r²SCAN gives Pr2WN4 (space group Fddd) an electron effective mass along the a axis of 0.24 mₑ, a b-axis electron effective mass of 0.44 mₑ and an electron effective mass along the c axis of 0.53 mₑ. r2SCAN+rVV10 predicts that Cs2CuCmBr6 (space group Fm-3m, cubic) has an average volume per atom of 33 Å³ per atom. r2SCAN+rVV10 gives K3USn2Se6 (space group C2/m) a density-of-states mass of conduction electrons of 9.6 mₑ, a 300 K effective density of conduction-band states NC of 7.4e+20 cm^-3, an energy separation to the next conduction band of the same spin of 0.00 eV, an effective hole mass of 0.96 mₑ, a hole density-of-states effective mass of 2.4 mₑ and a Nv at 300 K of 9.2e+19 cm^-3. r²SCAN predicts that Li6CaAmO6 (space group P-31c, trigonal) has a convex hull distance ΔE_hull of 39 meV per atom, an atomization energy per atom of 4.56 eV atom⁻¹, a mass per unit volume of 4.58 g cm⁻³ and a spin-orbit-corrected formation energy per atom of -2.381 eV atom⁻¹. r²SCAN predicts that CoAl2Cr3S8 (space group R3m, rhombohedral) has a density-of-states mass of conduction electrons of 5.1 mₑ, a 300 K effective density of conduction-band states NC of 2.9e+20 cm^-3, an energy separation to the next conduction band of the same spin of 0.00 eV, an effective hole mass of 7.9 mₑ, a hole density-of-states effective mass of 10 mₑ and a Nv at 300 K of 7.9e+20 cm^-3. r²SCAN predicts that Hf6CrIn2 (space group P-62m, hexagonal) has a density of states at the Fermi level of 0.80 per eV per atom. r²SCAN gives Y4O4Se3 (space group Amm2, orthorhombic) an average net Bader charge per Y atom of 2.16 e, an average net Bader charge per O atom of -1.44 e and an average net Bader charge per Se atom of -0.96 e. r2SCAN+rVV10 gives Tl4SF2 (space group Cmcm, orthorhombic) a Vzz(S) of 0.42 ×10²¹ V/m², an EFG asymmetry (S) of 0.55, a modulus of the sulfur nuclear quadrupole coupling e²Qq/h of 0.706 MHz, a highest nuclear quadrupole resonance frequency of sulfur of 0.370 MHz, a Vzz(F) of 1.92 ×10²¹ V/m² and an EFG asymmetry (F) of 0.26. r²SCAN predicts that Y3Pd2Zn7 (space group R-3m) (remark: metallic, and in good metals electrons carry most of the heat) has a Pugh ratio (K/G) of 2.58, a longitudinal wave velocity of 4.36 km/s, a shear wave velocity of 2.20 km/s, a mean sound speed of 2.47 km/s, a Debye temperature TD of 281 K and a lower limit of lattice thermal conductivity of 0.71 W m⁻¹ K⁻¹. r²SCAN gives YHf2Fe9 (space group R-3m, rhombohedral) a 4d-projected electron count per Y site in the occupied bands of 2.4, an yttrium 4d band centre (filled states only, Fermi level at zero) of -2.29 eV, a 5d-projected electron count per Hf site in the occupied bands of 3.1, a hafnium 5d band centre (filled states only, Fermi level at zero) of -2.27 eV, a 3d-projected electron count per Fe site in the occupied bands of 6.8 and an iron 3d band centre (filled states only, Fermi level at zero) of -2.31 eV. r²SCAN gives Th2Ge (space group I4/mcm, tetragonal) a modulus of the germanium nuclear quadrupole coupling e²Qq/h of 64.0 MHz and a highest nuclear quadrupole resonance frequency of germanium of 10.7 MHz. r2SCAN+rVV10 predicts that RbLiUTe3 (space group Cmcm, orthorhombic) has a shortest Li–Te bond length of 2.72 Å, a shortest U–Te bond length of 3.07 Å and a shortest Rb–Te bond length of 3.64 Å. r2SCAN+rVV10 predicts that La5SbTe4 (space group I4/mmm) has a real dielectric function ε1(633 nm) of 2.9 and an imaginary part of the dielectric function at 633 nm of 4.6. r²SCAN gives Ca2TiNi3As4 (space group P-4m2, tetragonal) a saturation magnetic polarisation Js of 0.022 T and a DOS spin polarization at EF of 42 %. r²SCAN predicts that YRh4In (space group F-43m, cubic) has an average net Bader charge per Y atom of 1.71 e, an average net Bader charge per Rh atom of -0.56 e and an average net Bader charge per In atom of 0.51 e. r²SCAN predicts that Ca3Zn2Si2 (space group C2/m, monoclinic) (remark: metallic, and in good metals electrons carry most of the heat) has a Pugh ratio (K/G) of 1.54, a longitudinal wave velocity of 5.30 km/s, a shear wave velocity of 3.13 km/s, a mean sound speed of 3.46 km/s, a Debye temperature TD of 363 K and a lower limit of lattice thermal conductivity of 0.80 W m⁻¹ K⁻¹. HSE06 predicts that Ba2CaGaTe5 (space group Cmc21, orthorhombic) has a calculated minimum direct energy gap of 0.68 eV. r²SCAN gives Pt4Cu5Ag (space group Pmmm, orthorhombic) a formation energy of -0.1 eV atom⁻¹. r²SCAN gives CoFeSe4 (space group P21/c) a 3d-projected electron count per Co site in the occupied bands of 7.8, a cobalt 3d band centre (filled states only, Fermi level at zero) of -1.92 eV, a 3d-projected electron count per Fe site in the occupied bands of 6.9, an iron 3d band centre (filled states only, Fermi level at zero) of -1.74 eV, a 4p-projected electron count per Se site in the occupied bands of 4.3 and a selenium 4p band centre (filled states only, Fermi level at zero) of -4.60 eV. r2SCAN+U predicts that Sr8CoFe7O24 (space group Pm-3m) has a total magnetic moment per atom of 0.8 μ_B/atom. r²SCAN predicts that Zr6NiZn5 (space group Immm, orthorhombic) has a local magnetic moment on Ni of 0.86 μB. r²SCAN gives KCaP3O9 (space group P-6c2, hexagonal) an E(VB) − E(VB−1) of 0.08 eV. r2SCAN+U+rVV10 gives K3NaFeCl6 (space group C2/c, monoclinic) a total magnetic moment per atom of 0.0 μ_B/atom. HSE06 predicts that Mn2CrO5 (space group P2/c, monoclinic) has a calculated Eg of 1.7 eV.